Computed values

crystal & space group & case & theory & remark & result \\
\hline
(001) tetragonal NbTiN$_2$ surface & I4$_1$/amd, #141 & 8.7 Å thick film & LDA & - & N(E) within ~0.2 eV of E$_F$ 0.504 states/eV per atom \\
tetragonal CrMo$_2$ & I4/mmm, #139 & - & WC & - & N(E) within ~0.2 eV of E$_F$ 0.718 states/eV per atom; average v$_F$ 5.657 10⁵ m/s \\
orthorhombic RuWO$_4$ & Cmmm, #65 & - & PBE & - & N(E) within ~0.2 eV of E$_F$ 0.477 states/eV per atom; polycrystalline shear modulus in the Voigt-Reuss-Hill approximation 107.9 GPa; VRH-averaged elastic modulus E 282.9 GPa \\
1T-TaS$_2$ & P$\bar{3}$m1, #164 & nanosheet, 4 monolayers & LDA+SOC & - & N(E) within ~0.2 eV of E$_F$ 0.494 states/eV per atom \\
monoclinic Ni$_5$Pt & C2/m, #12 & - & PBEsol & - & N(E) within ~0.2 eV of E$_F$ 1.601 states/eV per atom; spin polarization P close to the Fermi level -76.36 %; maximum site-projected spin moment 0.764 μ_B \\
Co & - & (0001) film, about 12 Å thick, with Ir for the outermost Co & PW91 & - & N(E) within ~0.2 eV of E$_F$ 1.098 states/eV per atom; spin polarization P close to the Fermi level -20.40 %; maximum site-projected spin moment 1.623 μ_B \\
(001) tetragonal Zr$_2$HfN$_3$ surface & I4/mmm, #139 & 13.7 Å thick film & LDA & - & N(E) within ~0.2 eV of E$_F$ 0.333 states/eV per atom \\
(11$\bar{2}$0) trigonal Ga$_2$CO surface & P3m1, #156 & 5.0 Å thick film & r2SCAN & doubtful & N(E) within ~0.2 eV of E$_F$ 0.103 states/eV per atom \\
fluorite-type CoSi$_2$ & Fm$\bar{3}$m, #225 & - & rVV10 & - & N(E) within ~0.2 eV of E$_F$ 0.354 states/eV per atom; average v$_F$ 7.306 10⁵ m/s \\
AuGa & Pnma & (100) surface, 6.2 Å film & PBE & - & N(E) within ~0.2 eV of E$_F$ 0.363 states/eV per atom \\
(100) C54-TiSi$_2$ surface & - & 7.1 Å thick film & PBEsol & - & N(E) within ~0.2 eV of E$_F$ 0.634 states/eV per atom \\
monoclinic NiPdTe$_4$ & C2/m, #12 & - & vdW-DF-cx & - & N(E) within ~0.2 eV of E$_F$ 0.509 states/eV per atom \\
TiNbC & P3m1 & (11-20) surface, 7.6 Å film & PBEsol & - & N(E) within ~0.2 eV of E$_F$ 0.818 states/eV per atom \\
monoclinic ordered Hf$_{0.75}$Zr$_{0.25}$Se$_{1.75}$Te$_{0.25}$ & Cm, #8 & nanosheet, layer number N = 1 & PBE+D3(BJ) & doubtful & N(E) within ~0.2 eV of E$_F$ 0.097 states/eV per atom \\
delafossite PdCoO2 & R-3m & (10-10) surface, 5.8 Å film & PBE & - & N(E) within ~0.2 eV of E$_F$ 0.747 states/eV per atom \\
(100) monoclinic Al$_2$NiCo surface & P2$_1$, #4 & 13.7 Å thick film & PBEsol & - & N(E) within ~0.2 eV of E$_F$ 0.652 states/eV per atom \\
(100) tetragonal Ga$_5$W$_2$ surface & P4/mbm, #127 & 9.1 Å thick film & PBEsol & - & N(E) within ~0.2 eV of E$_F$ 0.493 states/eV per atom \\
(10$\bar{1}$0) hexagonal MoN surface & P6$_3$/mmc, #194 & 9.9 Å thick film & PBE & - & N(E) within ~0.2 eV of E$_F$ 0.504 states/eV per atom \\
C40 TaSi$_2$ & - & - & PBE & - & N(E) within ~0.2 eV of E$_F$ 0.342 states/eV per atom \\
PbTl & - & (11$\bar{2}$0)-oriented slab, around 10 Å thick, {110} surface in the parent cubic setting, substitutional Sn on the outermost Pb sites & PBE & - & N(E) within ~0.2 eV of E$_F$ 0.544 states/eV per atom \\
monoclinic Ta$_4$HfC$_5$ & C2/m, #12 & - & PBE & - & N(E) within ~0.2 eV of E$_F$ 0.263 states/eV per atom \\
(100) monoclinic ordered NiGe$_{0.5}$Si$_{0.5}$ surface & P2$_1$, #4 & 4.7 Å thick film & r²SCAN+rVV10 & - & N(E) within ~0.2 eV of E$_F$ 0.383 states/eV per atom \\
rhombohedral AgCo & R$\bar{3}$m, #166 & - & r2SCAN & - & N(E) within ~0.2 eV of E$_F$ 0.537 states/eV per atom; average v$_F$ 5.466 10⁵ m/s; spin polarization P close to the Fermi level -51.32 %; maximum site-projected spin moment 2.062 μ_B \\
FeNiB2 & Pmn21 & (010) surface, 5.2 Å film & PBEsol & doubtful & N(E) within ~0.2 eV of E$_F$ 0.958 states/eV per atom \\
(11$\bar{2}$0) rhombohedral GaCu$_2$Sr surface & R$\bar{3}$m, #166 & 8.5 Å thick film & PBEsol & - & N(E) within ~0.2 eV of E$_F$ 0.679 states/eV per atom \\
(010) orthorhombic ordered Zr$_{1.5}$Ti$_{0.5}$N surface & Amm2, #38 & 15.4 Å thick film & PBE & - & N(E) within ~0.2 eV of E$_F$ 0.778 states/eV per atom \\
orthorhombic CrMoO$_4$ & Cmmm, #65 & - & PBE & not the ground state & N(E) within ~0.2 eV of E$_F$ 0.275 states/eV per atom; spin polarization P close to the Fermi level 39.89 %; maximum site-projected spin moment 2.660 μ_B \\
(010) orthorhombic FeSb$_2$ surface & Pnnm, #58 & 16.1 Å thick film & PBE & doubtful & N(E) within ~0.2 eV of E$_F$ 0.617 states/eV per atom \\
MoPt2 & Immm & (001) surface, 4.1 Å film & PBEsol & - & N(E) within ~0.2 eV of E$_F$ 1.942 states/eV per atom \\
(001) tetragonal ordered Ta$_{0.2}$Nb$_{0.8}$N surface & I4/m, #87 & 8.7 Å thick film & PBEsol & doubtful & N(E) within ~0.2 eV of E$_F$ 0.493 states/eV per atom \\
(10$\bar{1}$0) rhombohedral CdLi surface & R$\bar{3}$m, #166 & 3.5 Å thick film & PBEsol & doubtful & N(E) within ~0.2 eV of E$_F$ 0.426 states/eV per atom \\
(100) monoclinic Al$_5$Co$_2$Rh$_3$ surface & C2/m, #12 & 6.0 Å thick film & PBE & - & N(E) within ~0.2 eV of E$_F$ 0.611 states/eV per atom \\